DFT results

At the LDA level, tetragonal TiPd$_4$ (space group I4/m) shows a mean density of states in a window of roughly ±0.2 eV centred on E$_F$ of 1.012 states/eV per atom.
At the HSE06 level, monoclinic Au$_2$HgCl$_2$Br$_2$ (space group C2) (fixed Ag$_2$HgCl$_2$Br$_2$ cell) shows a calculated band-gap energy of 2.57 eV.
At the M08-HX level, triclinic InS$_3$ (space group P1) shows a calculated band-gap energy of 4.12 eV.
According to PBEsol, monoclinic Sr$_2$HfSnO$_6$ (space group C2/m) has a θ$_D$ from the mean sound velocity of 472.1 K.
According to HSE06, In3Al2N5 (space group I-4m2) has a calculated band-gap energy of 1.55 eV. Measurements on Al0.40In0.60N (alloy, P63mc) find an optical gap of 2.3 eV (film, 298 K, apparent gap, high residual carrier concentration, optical transmittance).
At the r2SCAN+D3(BJ) level, monoclinic Sn$_4$S$_6$TeSe (space group Cm) shows a volume per atom of 25.3 A^3/atom.
According to PBEsol, monoclinic Sr$_2$LaSbO$_6$ (space group C2/m) has a calculated direct gap E$_g$,dir of 3.842 eV.
At the PBEsol level, rhombohedral YAsO$_3$ (space group R3m) shows a m$_e$* of 0.93 m_0.
According to LDA, monoclinic In$_3$GaSeS$_3$ (space group Pm) ((001) biaxial strain, ε$_∥$ = -3%, ε$_⊥$ = 0) has a calculated band-gap energy of 1.45 eV.
At the PBEsol level, tetragonal Mo$_2$GeSi$_3$ (space group P4mm) shows a volume per atom of 13.7 A^3/atom.
At the PBEsol level, Be6Te5O (space group P31m) shows a hole effective mass m$_h$* harmonically averaged over directions of 0.353 m_0, a Hill shear modulus of 45.85 GPa, an aggregate Young's modulus Y (VRH) of 113.4 GPa, a highest zone-center phonon frequency of the computed cell of 620.7 1/cm, an alloy formation enthalpy from the P63mc parent compounds BeO and BeTe of 178.9 meV/atom and a VRH Poisson's ratio of 0.237.
According to rMS-RPBEl, trigonal Ga$_2$NAs (space group P3m1) has a volume per atom of 17.1 A^3/atom.